Computed values

DFT (r2SCAN) run on Mo2Rh4Pt3 (space group C2/m) finished: N_4d(E_F) of Mo in states/(eV·Mo atom) = 1.07, N_4d(E_F) of Rh in states/(eV·Rh atom) = 1.07, N_5d(E_F) of Pt in states/(eV·Pt atom) = 0.65
DFT (r2SCAN) run on MnCuAuZn (space group F-43m) finished: N_3d(E_F) of Mn in states/(eV·Mn atom) = 0.52, N_3d(E_F) of Cu in states/(eV·Cu atom) = 0.091, N_5d(E_F) of Au in states/(eV·Au atom) = 0.062, N_3d(E_F) of Zn in states/(eV·Zn atom) = 0.008
DFT (r2SCAN) run on MoPt3Zn2 (space group P4/mmm) finished: N_4d(E_F) of Mo in states/(eV·Mo atom) = 1.10, N_5d(E_F) of Pt in states/(eV·Pt atom) = 0.30, N_3d(E_F) of Zn in states/(eV·Zn atom) = 0.010
DFT (r2SCAN) run on Zr12TiAl3 (space group P4/mmm) finished: N_4d(E_F) of Zr in states/(eV·Zr atom) = 0.90, N_3d(E_F) of Ti in states/(eV·Ti atom) = 1.24, N_3p(E_F) of Al in states/(eV·Al atom) = 0.28
DFT (r2SCAN) run on UAl3C3 (space group P6_3/mmc) finished: N_6d(E_F) of U in states/(eV·U atom) = 0.38, N_5f(E_F) of U in states/(eV·U atom) = 0.61, N_3p(E_F) of Al in states/(eV·Al atom) = 0.019, N_2p(E_F) of C in states/(eV·C atom) = 0.059
DFT (r2SCAN) run on YMgGaSn (space group Pmmm) finished: N_4d(E_F) of Y in states/(eV·Y atom) = 0.56, N_4s(E_F) of Ga in states/(eV·Ga atom) = 0.10, N_4p(E_F) of Ga in states/(eV·Ga atom) = 0.30, N_5s(E_F) of Sn in states/(eV·Sn atom) = 0.046, N_5p(E_F) of Sn in states/(eV·Sn atom) = 0.33
DFT (r2SCAN) run on LaRh3BP (space group Cmcm) finished: N_5d(E_F) of La in states/(eV·La atom) = 0.28, N_4f(E_F) of La in states/(eV·La atom) = 0.045, N_4d(E_F) of Rh in states/(eV·Rh atom) = 0.32, N_2p(E_F) of B in states/(eV·B atom) = 0.11, N_3p(E_F) of P in states/(eV·P atom) = 0.29
DFT (r2SCAN) run on Ca3Ni4Si2 (space group C2/m) finished: N_3d(E_F) of Ca in states/(eV·Ca atom) = 0.23, N_3d(E_F) of Ni in states/(eV·Ni atom) = 0.49, N_3p(E_F) of Si in states/(eV·Si atom) = 0.42
DFT (r2SCAN) run on Li5IrO6 (space group C2/m) finished: N_5d(E_F) of Ir in states/(eV·Ir atom) = 1.28, N_2p(E_F) of O in states/(eV·O atom) = 0.41
DFT (r2SCAN) run on Y2Ag2Zn15 (space group R-3m) finished: N_4d(E_F) of Y in states/(eV·Y atom) = 1.13, N_4d(E_F) of Ag in states/(eV·Ag atom) = 0.037, N_3d(E_F) of Zn in states/(eV·Zn atom) = 0.008
DFT (r2SCAN) run on Ca3MgGa (space group Cmcm) finished: N_3d(E_F) of Ca in states/(eV·Ca atom) = 0.54, N_4s(E_F) of Ga in states/(eV·Ga atom) = 0.015, N_4p(E_F) of Ga in states/(eV·Ga atom) = 0.72
DFT (r2SCAN) run on Hf6RuIr5 (space group P2/m) finished: N_5d(E_F) of Hf in states/(eV·Hf atom) = 0.45, N_4d(E_F) of Ru in states/(eV·Ru atom) = 0.44, N_5d(E_F) of Ir in states/(eV·Ir atom) = 0.38
DFT (r2SCAN) run on YCo4In (space group F-43m) finished: N_4d(E_F) of Y in states/(eV·Y atom) = 0.38, N_3d(E_F) of Co in states/(eV·Co atom) = 1.34, N_5s(E_F) of In in states/(eV·In atom) = 0.028, N_5p(E_F) of In in states/(eV·In atom) = 0.56
DFT (r2SCAN) run on Ni12GaAs3 (space group P4/mmm) finished: N_3d(E_F) of Ni in states/(eV·Ni atom) = 0.66, N_4s(E_F) of Ga in states/(eV·Ga atom) = 0.015, N_4p(E_F) of Ga in states/(eV·Ga atom) = 0.11, N_4s(E_F) of As in states/(eV·As atom) = 0.033, N_4p(E_F) of As in states/(eV·As atom) = 0.42
DFT (r2SCAN) run on LaTi2Ir2 (space group I4/mmm) finished: N_5d(E_F) of La in states/(eV·La atom) = 1.15, N_4f(E_F) of La in states/(eV·La atom) = 0.094, N_3d(E_F) of Ti in states/(eV·Ti atom) = 1.25, N_5d(E_F) of Ir in states/(eV·Ir atom) = 0.21
r2SCAN+rVV10 run on CoTaTe4 (space group Pmn2_1) finished: N_3d(E_F) of Co in states/(eV·Co atom) = 0.059, N_5d(E_F) of Ta in states/(eV·Ta atom) = 0.33, N_5s(E_F) of Te in states/(eV·Te atom) = 0.003, N_5p(E_F) of Te in states/(eV·Te atom) = 0.10